First-principles data

AFQMC on cohesion (against r2SCAN+rVV10) gives KNaBa2S3 (R3m, no. 160) an auxiliary-field quantum Monte Carlo correction to the cohesive energy of -0.16 eV/atom.

AFQMC on cohesion (against r2SCAN) predicts that Mg3ZnO4 (I4/mmm, no. 139) has an auxiliary-field quantum Monte Carlo correction to the cohesive energy of -0.05 eV/atom.

AFQMC on cohesion (against r2SCAN) gives Be3WN4 (Pmn21) an auxiliary-field quantum Monte Carlo correction to the cohesive energy of -0.01 eV/atom.

AFQMC on cohesion (against r2SCAN) predicts that CsSrI3 (Cmcm, no. 63) has an auxiliary-field quantum Monte Carlo correction to the cohesive energy of 0.09 eV/atom.